Relaxed structures from a DFT study of atomic H adsorbed on Ru(10-15) precovered with 5.9 Si per nm²

They can include metastable forms and reference structures, such as a clean host or a free molecule. Learned potentials proposed many of the starting structures, and made any amorphous part.

A slab (HRu80Si8), relaxed in rev-vdW-DF2 with the first 40 atoms held:
89
Lattice="12.5651 0 0 -1.1695 10.7792 0 0 0 22.5" pbc="T T F"
Ru 6.883 0.747 6
Ru 6.591 3.442 6
Ru 6.299 6.136 6
Ru 6.006 8.831 6
Ru 0.308 0.034 6.134
Ru 0.016 2.728 6.134
Ru -0.276 5.423 6.134
Ru -0.569 8.118 6.134
Ru 4.544 1.856 6.804
Ru 4.252 4.551 6.804
Ru 3.96 7.246 6.804
Ru 3.667 9.941 6.804
Ru 10.535 1.143 6.937
Ru 10.242 3.838 6.937
Ru 9.95 6.533 6.937
Ru 9.657 9.227 6.937
Ru 2.498 0.271 7.607
Ru 2.205 2.966 7.607
Ru 1.913 5.661 7.607
Ru 1.621 8.355 7.607
Ru 8.196 2.252 7.741
Ru 7.903 4.947 7.741
Ru 7.611 7.642 7.741
Ru 7.318 10.337 7.741
Ru 0.159 1.381 8.411
Ru -0.134 4.075 8.411
Ru -0.426 6.77 8.411
Ru -0.718 9.465 8.411
Ru 6.149 0.667 8.544
Ru 5.857 3.362 8.544
Ru 5.564 6.057 8.544
Ru 5.272 8.752 8.544
Ru 10.385 2.49 9.214
Ru 10.092 5.185 9.214
Ru 9.8 7.88 9.214
Ru 9.508 10.574 9.214
Ru 3.81 1.777 9.348
Ru 3.518 4.471 9.348
Ru 3.225 7.166 9.348
Ru 2.933 9.861 9.348
Ru 8.303 0.9 9.999
Ru 8.011 3.596 9.999
Ru 7.718 6.292 9.999
Ru 7.427 8.986 9.991
Ru 1.766 0.192 10.186
Ru 1.477 2.888 10.188
Ru 1.182 5.581 10.186
Ru 0.889 8.277 10.186
Ru 6 2.014 10.849
Ru 5.707 4.71 10.849
Ru 5.414 7.402 10.86
Ru 5.121 10.1 10.86
Ru 11.973 1.3 10.966
Ru 11.681 3.993 10.967
Ru 11.387 6.688 10.965
Ru 11.094 9.382 10.966
Ru 3.969 0.432 11.567
Ru 9.619 2.405 11.65
Ru 3.684 3.127 11.567
Ru 3.385 5.82 11.567
Ru 3.098 8.516 11.557
Ru 9.326 5.103 11.65
Ru 9.03 7.797 11.652
Ru 8.738 10.491 11.653
Ru 1.554 1.532 12.518
Ru 1.26 4.226 12.52
Ru 0.964 6.916 12.516
Ru 0.67 9.619 12.518
Ru 7.594 0.834 12.598
Ru 7.293 3.517 12.605
Ru 7.012 6.202 12.599
Ru 6.736 8.91 12.626
Ru 11.769 2.64 13.187
Ru 11.476 5.335 13.187
Ru 11.185 8.027 13.188
Ru 10.894 10.727 13.188
Ru 5.29 1.937 13.344
Ru 4.997 4.631 13.344
Ru 4.673 7.311 13.376
Ru 4.378 10.029 13.376
Si 9.849 1.072 13.743
Si 9.555 3.762 13.736
Si 9.265 6.456 13.743
Si 8.995 9.156 13.736
Si 2.443 8.443 13.849
Si 3.336 0.361 13.879
Si 3.05 3.057 13.873
Si 2.752 5.751 13.879
H 5.657 8.794 14.118

A slab (HRu80Si8), relaxed in rev-vdW-DF2 with the first 40 atoms held:
89
Lattice="12.5651 0 0 -1.1695 10.7792 0 0 0 22.5" pbc="T T F"
Ru 6.883 0.747 6
Ru 6.591 3.442 6
Ru 6.299 6.136 6
Ru 6.006 8.831 6
Ru 0.308 0.034 6.134
Ru 0.016 2.728 6.134
Ru -0.276 5.423 6.134
Ru -0.569 8.118 6.134
Ru 4.544 1.856 6.804
Ru 4.252 4.551 6.804
Ru 3.96 7.246 6.804
Ru 3.667 9.941 6.804
Ru 10.535 1.143 6.937
Ru 10.242 3.838 6.937
Ru 9.95 6.533 6.937
Ru 9.657 9.227 6.937
Ru 2.498 0.271 7.607
Ru 2.205 2.966 7.607
Ru 1.913 5.661 7.607
Ru 1.621 8.355 7.607
Ru 8.196 2.252 7.741
Ru 7.903 4.947 7.741
Ru 7.611 7.642 7.741
Ru 7.318 10.337 7.741
Ru 0.159 1.381 8.411
Ru -0.134 4.075 8.411
Ru -0.426 6.77 8.411
Ru -0.718 9.465 8.411
Ru 6.149 0.667 8.544
Ru 5.857 3.362 8.544
Ru 5.564 6.057 8.544
Ru 5.272 8.752 8.544
Ru 10.385 2.49 9.214
Ru 10.092 5.185 9.214
Ru 9.8 7.88 9.214
Ru 9.508 10.574 9.214
Ru 3.81 1.777 9.348
Ru 3.518 4.471 9.348
Ru 3.225 7.166 9.348
Ru 2.933 9.861 9.348
Ru 8.304 0.9 9.998
Ru 8.01 3.595 9.998
Ru 7.717 6.292 9.998
Ru 7.427 8.987 9.999
Ru 1.766 0.192 10.186
Ru 1.476 2.887 10.187
Ru 1.186 5.582 10.186
Ru 0.889 8.276 10.185
Ru 5.997 2.012 10.847
Ru 5.413 7.406 10.847
Ru 5.711 4.71 10.851
Ru 5.121 10.098 10.857
Ru 11.972 1.296 10.967
Ru 11.681 3.996 10.965
Ru 11.389 6.686 10.966
Ru 11.092 9.384 10.964
Ru 3.97 0.433 11.561
Ru 3.684 3.126 11.567
Ru 9.326 5.101 11.65
Ru 3.392 5.822 11.567
Ru 3.093 8.514 11.561
Ru 9.616 2.407 11.651
Ru 9.031 7.796 11.651
Ru 8.743 10.492 11.653
Ru 1.552 1.533 12.515
Ru 1.263 4.228 12.515
Ru 0.969 6.918 12.513
Ru 0.671 9.615 12.517
Ru 7.61 0.849 12.633
Ru 7.293 3.511 12.605
Ru 6.999 6.218 12.605
Ru 6.739 8.887 12.634
Ru 11.778 2.646 13.185
Ru 11.476 5.335 13.188
Ru 11.194 8.025 13.185
Ru 10.895 10.725 13.195
Ru 5.273 1.947 13.348
Ru 4.993 4.631 13.345
Ru 4.691 7.312 13.348
Ru 4.357 10.015 13.376
Si 9.88 1.094 13.736
Si 9.556 3.766 13.736
Si 9.264 6.455 13.736
Si 9.009 9.136 13.735
Si 3.333 0.354 13.87
Si 3.044 3.059 13.874
Si 2.753 5.749 13.875
Si 2.455 8.452 13.871
H 6.165 10.211 13.857

A slab (HRu80Si8), relaxed in rev-vdW-DF2 with the first 40 atoms held:
89
Lattice="12.5651 0 0 -1.1695 10.7792 0 0 0 22.5" pbc="T T F"
Ru 6.883 0.747 6
Ru 6.591 3.442 6
Ru 6.299 6.136 6
Ru 6.006 8.831 6
Ru 0.308 0.034 6.134
Ru 0.016 2.728 6.134
Ru -0.276 5.423 6.134
Ru -0.569 8.118 6.134
Ru 4.544 1.856 6.804
Ru 4.252 4.551 6.804
Ru 3.96 7.246 6.804
Ru 3.667 9.941 6.804
Ru 10.535 1.143 6.937
Ru 10.242 3.838 6.937
Ru 9.95 6.533 6.937
Ru 9.657 9.227 6.937
Ru 2.498 0.271 7.607
Ru 2.205 2.966 7.607
Ru 1.913 5.661 7.607
Ru 1.621 8.355 7.607
Ru 8.196 2.252 7.741
Ru 7.903 4.947 7.741
Ru 7.611 7.642 7.741
Ru 7.318 10.337 7.741
Ru 0.159 1.381 8.411
Ru -0.134 4.075 8.411
Ru -0.426 6.77 8.411
Ru -0.718 9.465 8.411
Ru 6.149 0.667 8.544
Ru 5.857 3.362 8.544
Ru 5.564 6.057 8.544
Ru 5.272 8.752 8.544
Ru 10.385 2.49 9.214
Ru 10.092 5.185 9.214
Ru 9.8 7.88 9.214
Ru 9.508 10.574 9.214
Ru 3.81 1.777 9.348
Ru 3.518 4.471 9.348
Ru 3.225 7.166 9.348
Ru 2.933 9.861 9.348
Ru 8.311 0.897 10.002
Ru 8.014 3.596 10.002
Ru 7.726 6.297 10.002
Ru 7.427 8.986 9.999
Ru 1.768 0.193 10.184
Ru 1.476 2.887 10.184
Ru 1.183 5.581 10.184
Ru 0.89 8.277 10.184
Ru 5.71 4.712 10.85
Ru 5.415 7.4 10.846
Ru 5.121 10.102 10.846
Ru 6.003 2.013 10.851
Ru 11.97 1.3 10.962
Ru 11.682 3.993 10.965
Ru 11.385 6.686 10.963
Ru 11.096 9.383 10.965
Ru 3.976 0.435 11.561
Ru 3.688 3.128 11.562
Ru 3.392 5.818 11.561
Ru 3.096 8.516 11.562
Ru 9.623 2.407 11.651
Ru 9.331 5.102 11.651
Ru 9.02 7.81 11.695
Ru 8.73 10.476 11.695
Ru 1.563 1.539 12.512
Ru 1.269 4.226 12.513
Ru 0.979 6.917 12.512
Ru 0.684 9.616 12.512
Ru 7.584 0.821 12.604
Ru 7.294 3.518 12.603
Ru 6.999 6.213 12.604
Ru 6.657 8.901 12.552
Ru 11.782 2.644 13.185
Ru 11.489 5.333 13.185
Ru 11.23 8.024 13.184
Ru 10.935 10.74 13.184
Ru 5.28 1.935 13.349
Ru 4.989 4.631 13.349
Ru 4.693 7.32 13.342
Ru 4.399 10.025 13.341
Si 9.868 1.093 13.731
Si 9.561 3.764 13.737
Si 9.288 6.439 13.731
Si 9.146 9.172 13.785
Si 3.336 0.365 13.873
Si 3.054 3.059 13.875
Si 2.755 5.745 13.874
Si 2.464 8.446 13.873
H 8.29 9.079 15.017

A slab (HRu80Si8), relaxed in rev-vdW-DF2 with the first 40 atoms held:
89
Lattice="12.5651 0 0 -1.1695 10.7792 0 0 0 22.5" pbc="T T F"
Ru 6.883 0.747 6
Ru 6.591 3.442 6
Ru 6.299 6.136 6
Ru 6.006 8.831 6
Ru 0.308 0.034 6.134
Ru 0.016 2.728 6.134
Ru -0.276 5.423 6.134
Ru -0.569 8.118 6.134
Ru 4.544 1.856 6.804
Ru 4.252 4.551 6.804
Ru 3.96 7.246 6.804
Ru 3.667 9.941 6.804
Ru 10.535 1.143 6.937
Ru 10.242 3.838 6.937
Ru 9.95 6.533 6.937
Ru 9.657 9.227 6.937
Ru 2.498 0.271 7.607
Ru 2.205 2.966 7.607
Ru 1.913 5.661 7.607
Ru 1.621 8.355 7.607
Ru 8.196 2.252 7.741
Ru 7.903 4.947 7.741
Ru 7.611 7.642 7.741
Ru 7.318 10.337 7.741
Ru 0.159 1.381 8.411
Ru -0.134 4.075 8.411
Ru -0.426 6.77 8.411
Ru -0.718 9.465 8.411
Ru 6.149 0.667 8.544
Ru 5.857 3.362 8.544
Ru 5.564 6.057 8.544
Ru 5.272 8.752 8.544
Ru 10.385 2.49 9.214
Ru 10.092 5.185 9.214
Ru 9.8 7.88 9.214
Ru 9.508 10.574 9.214
Ru 3.81 1.777 9.348
Ru 3.518 4.471 9.348
Ru 3.225 7.166 9.348
Ru 2.933 9.861 9.348
Ru 8.303 0.902 9.998
Ru 8.011 3.597 9.999
Ru 7.72 6.291 9.997
Ru 7.426 8.985 9.998
Ru 1.766 0.194 10.188
Ru 1.474 2.884 10.188
Ru 1.184 5.582 10.189
Ru 0.892 8.276 10.19
Ru 5.708 4.711 10.848
Ru 5.124 10.097 10.848
Ru 5.997 2.015 10.85
Ru 5.416 7.403 10.85
Ru 11.976 1.299 10.976
Ru 11.678 3.993 10.966
Ru 11.387 6.688 10.964
Ru 11.094 9.383 10.967
Ru 3.974 0.433 11.566
Ru 9.617 2.411 11.643
Ru 3.681 3.126 11.567
Ru 9.327 5.103 11.649
Ru 3.391 5.821 11.567
Ru 9.035 7.796 11.649
Ru 3.098 8.516 11.567
Ru 8.74 10.488 11.643
Ru 1.259 4.236 12.509
Ru 0.964 6.92 12.517
Ru 0.677 9.606 12.51
Ru 7.583 0.822 12.602
Ru 1.593 1.536 12.567
Ru 7.295 3.518 12.601
Ru 7.007 6.215 12.604
Ru 6.714 8.905 12.6
Ru 11.732 2.653 13.226
Ru 11.476 5.335 13.186
Ru 11.185 8.029 13.185
Ru 10.859 10.705 13.226
Ru 4.998 4.636 13.347
Ru 4.414 10.017 13.348
Ru 5.284 1.936 13.354
Ru 4.697 7.325 13.351
Si 9.825 1.066 13.715
Si 9.546 3.772 13.741
Si 9.265 6.458 13.738
Si 8.965 9.143 13.742
Si 3.375 0.333 13.877
Si 3.073 3.093 13.878
Si 2.755 5.753 13.876
Si 2.463 8.442 13.875
H 0.404 1.407 13.967

A slab (HRu80Si8), relaxed in rev-vdW-DF2 with the first 40 atoms held:
89
Lattice="12.5651 0 0 -1.1695 10.7792 0 0 0 22.5" pbc="T T F"
Ru 6.883 0.747 6
Ru 6.591 3.442 6
Ru 6.299 6.136 6
Ru 6.006 8.831 6
Ru 0.308 0.034 6.134
Ru 0.016 2.728 6.134
Ru -0.276 5.423 6.134
Ru -0.569 8.118 6.134
Ru 4.544 1.856 6.804
Ru 4.252 4.551 6.804
Ru 3.96 7.246 6.804
Ru 3.667 9.941 6.804
Ru 10.535 1.143 6.937
Ru 10.242 3.838 6.937
Ru 9.95 6.533 6.937
Ru 9.657 9.227 6.937
Ru 2.498 0.271 7.607
Ru 2.205 2.966 7.607
Ru 1.913 5.661 7.607
Ru 1.621 8.355 7.607
Ru 8.196 2.252 7.741
Ru 7.903 4.947 7.741
Ru 7.611 7.642 7.741
Ru 7.318 10.337 7.741
Ru 0.159 1.381 8.411
Ru -0.134 4.075 8.411
Ru -0.426 6.77 8.411
Ru -0.718 9.465 8.411
Ru 6.149 0.667 8.544
Ru 5.857 3.362 8.544
Ru 5.564 6.057 8.544
Ru 5.272 8.752 8.544
Ru 10.385 2.49 9.214
Ru 10.092 5.185 9.214
Ru 9.8 7.88 9.214
Ru 9.508 10.574 9.214
Ru 3.81 1.777 9.348
Ru 3.518 4.471 9.348
Ru 3.225 7.166 9.348
Ru 2.933 9.861 9.348
Ru 8.302 0.9 9.998
Ru 8.01 3.597 9.998
Ru 7.719 6.292 9.998
Ru 7.426 8.985 9.998
Ru 1.768 0.192 10.187
Ru 1.477 2.887 10.186
Ru 1.18 5.581 10.185
Ru 0.887 8.277 10.186
Ru 5.704 4.711 10.847
Ru 5.119 10.096 10.847
Ru 6.003 2.015 10.851
Ru 5.412 7.403 10.856
Ru 11.973 1.301 10.966
Ru 11.681 3.991 10.967
Ru 11.385 6.689 10.965
Ru 11.095 9.381 10.968
Ru 3.975 0.431 11.567
Ru 9.618 2.407 11.65
Ru 3.683 3.128 11.567
Ru 3.384 5.818 11.561
Ru 3.091 8.518 11.56
Ru 9.322 5.101 11.651
Ru 9.035 7.797 11.653
Ru 8.738 10.491 11.651
Ru 1.555 1.533 12.515
Ru 1.262 4.224 12.513
Ru 0.963 6.92 12.518
Ru 0.675 9.617 12.515
Ru 7.584 0.816 12.604
Ru 7.29 3.523 12.604
Ru 7.028 6.192 12.633
Ru 6.73 8.932 12.632
Ru 11.767 2.64 13.189
Ru 11.486 5.33 13.186
Ru 11.186 8.03 13.196
Ru 10.9 10.73 13.185
Ru 5.284 1.936 13.346
Ru 4.983 4.617 13.348
Ru 4.395 10.032 13.348
Ru 4.648 7.32 13.373
Si 9.85 1.071 13.735
Si 9.557 3.761 13.735
Si 9.3 6.441 13.734
Si 9.002 9.178 13.735
Si 3.337 0.364 13.876
Si 3.046 3.054 13.877
Si 2.748 5.757 13.872
H 6.45 7.513 13.862
Si 2.456 8.439 13.871
